crystal; space group; method; result
MgPdPtIn; F-43m; r²SCAN; "ε2^inter(3 eV) 7.8; ε2^inter(5 eV) 5.7"
Zr2CuAl5; #55; r²SCAN; "ε2^inter(0.5 eV) 39; ε2^inter(0.75 eV) 21; ε2^inter(1 eV) 16; ε2^inter(1.25 eV) 17; ε2^inter(1.5 eV) 18; ε2^inter(2 eV) 19"
Ru2Rh3Pt4; #12; r²SCAN; "ε2^inter(0.5 eV) 294; ε2^inter(0.75 eV) 157; ε2^inter(1 eV) 91; ε2^inter(1.25 eV) 61; ε2^inter(1.5 eV) 47; ε2^inter(2 eV) 33"
ScNi2Al4; #62; r²SCAN; "ε2^inter(0.5 eV) 69; ε2^inter(0.75 eV) 47; ε2^inter(1 eV) 33; ε2^inter(1.25 eV) 27; ε2^inter(1.5 eV) 20; ε2^inter(2 eV) 15"
Ca3PdN; #221; r²SCAN; "ε2^inter(3 eV) 12; ε2^inter(5 eV) 1.9"
SrGa4Sn4; #137; r²SCAN; "ε2^inter(3 eV) 12; ε2^inter(5 eV) 3.2"
YMn3B2; #191; r²SCAN; "ε2^inter(3 eV) 11; ε2^inter(5 eV) 8.7"
LaY4; #87; r²SCAN; "ε2^inter(3 eV) 9.7; ε2^inter(5 eV) 2.9"
Ca3Mg4; #139; r²SCAN; "ε2^inter(3 eV) 2.7; ε2^inter(5 eV) 2.1"
Sr2Ag2Au; #12; r²SCAN; "ε2^inter(3 eV) 5.2; ε2^inter(5 eV) 3.9"
VCo2Ni; #123; r²SCAN; "ε2^inter(0.5 eV) 33; ε2^inter(0.75 eV) 48; ε2^inter(1 eV) 48; ε2^inter(1.25 eV) 55; ε2^inter(1.5 eV) 58; ε2^inter(2 eV) 49"
MgPd2Ga; #63; r²SCAN; "ε2^inter(0.5 eV) 60; ε2^inter(0.75 eV) 20; ε2^inter(1 eV) 8.7; ε2^inter(1.25 eV) 4.8; ε2^inter(1.5 eV) 3.3; ε2^inter(2 eV) 4.1"
Ta5GaAlSn; #69; r²SCAN; "ε2^inter(0.5 eV) 68; ε2^inter(0.75 eV) 35; ε2^inter(1 eV) 28; ε2^inter(1.25 eV) 28; ε2^inter(1.5 eV) 25; ε2^inter(2 eV) 22"
YRhGe2; Immm; r²SCAN; "ε2^inter(0.5 eV) 44; ε2^inter(0.75 eV) 29; ε2^inter(1 eV) 26; ε2^inter(1.25 eV) 22; ε2^inter(1.5 eV) 19; ε2^inter(2 eV) 16"
LaGaAl2; Amm2; r²SCAN; "ε2^inter(0.5 eV) 34; ε2^inter(0.75 eV) 36; ε2^inter(1 eV) 39; ε2^inter(1.25 eV) 37; ε2^inter(1.5 eV) 40; ε2^inter(2 eV) 29"
YRhIrIn; F-43m; r²SCAN; "ε2^inter(3 eV) 12; ε2^inter(5 eV) 8.5"
Hf2ZrPd9; #123; r²SCAN; "ε2^inter(0.5 eV) 2.3; ε2^inter(0.75 eV) 3.3; ε2^inter(1 eV) 9.2; ε2^inter(1.25 eV) 13; ε2^inter(1.5 eV) 16; ε2^inter(2 eV) 32"
La2TiRh4Ge3; #115; r²SCAN; "ε2^inter(3 eV) 17; ε2^inter(5 eV) 8.2"
BaPdIn5; #123; r²SCAN; "ε2^inter(3 eV) 8.0; ε2^inter(5 eV) 4.2"
Ca2Au2In; #71; r²SCAN; "ε2^inter(0.5 eV) 71; ε2^inter(0.75 eV) 63; ε2^inter(1 eV) 52; ε2^inter(1.25 eV) 34; ε2^inter(1.5 eV) 21; ε2^inter(2 eV) 7.0"
CaLaNi; #63; r²SCAN; "ε2^inter(0.5 eV) 57; ε2^inter(0.75 eV) 42; ε2^inter(1 eV) 30; ε2^inter(1.25 eV) 25; ε2^inter(1.5 eV) 18; ε2^inter(2 eV) 13"
Y2Ag2Sn3; #63; r²SCAN; "ε2^inter(0.5 eV) 47; ε2^inter(0.75 eV) 27; ε2^inter(1 eV) 23; ε2^inter(1.25 eV) 23; ε2^inter(1.5 eV) 25; ε2^inter(2 eV) 23"
MoFe4Rh; F-43m; r²SCAN; "ε2^inter(3 eV) 21; ε2^inter(5 eV) 9.3"
NbPtZn; #194; r²SCAN; "ε2^inter(0.5 eV) 24; ε2^inter(0.75 eV) 17; ε2^inter(1 eV) 28; ε2^inter(1.25 eV) 46; ε2^inter(1.5 eV) 51; ε2^inter(2 eV) 35"